Compound & Space group & Functional & Result \\
\hline
Ho3NbO7 & Cm & DFT (PBE) & volume per atom 13.4 Å^3/atom \\
orthorhombic Ca$_5$Fe$_3$O$_8$ & F222 & r²SCAN+U & E$_f$ -2.57 eV/atom \\
orthorhombic CsBaF$_3$ & Cmcm & r2SCAN meta-GGA & ρ$_{calc}$ 4.49 g/cm3; E$_{compound}$ − E$_{competing}$ phases 82 meV per atom; cohesive energy E$_c$ 4.64 eV/atom \\
TlFe3O6 & P312 & r²SCAN+U & calculated E$_g$ 1.10 eV \\